Computed values

transition-state theory on rev-vdW-DF2//r²SCAN+rVV10 (no better than guessing on published processes) gives the initial uptake of Mo(CO)6 after the inhibitor HCOOH (100 Pa; a layer with a one-molecule gap in each cell wherever it stays) on bare Mo(110) versus amorphous Si3N4 with 4.3 NH2 and 4.3 NH per nm² (precursor at 10 Pa) (remark: this method missed its lab check on sticking probabilities; first steps on ideal surfaces, not a film's selectivity; one patch of a glass that a learned potential made; the slab has a lower form; this approach missed its lab check on selectivity) a log10(R_Mo(110)/R_Si$_3$N$_4$) for uptake at 150 °C of -5.4.